DFT-r2SCAN run on reduced-density amorphous InGaZnO4 (ρ = 5.24 g cm⁻³), O atom (bonded to 2 In and 2 Zn at 1.95 to 2.21 Å), quenched structure 4, no defects (remark: such values missed their lab check; a learned potential made the glass) finished: ¹⁷O quadrupole coupling constant (C_Q) = -2.12 MHz, quadrupole asymmetry parameter η = 0.27